First-principles data

1. orthorhombic Cu4LaCa2Si4 in Immm, #71, neutral missing copper atom (4-fold site), supercell of 33 atoms: DFT (PBEsol) N(E) within ~0.4 eV of EF 0.472 states/eV per atom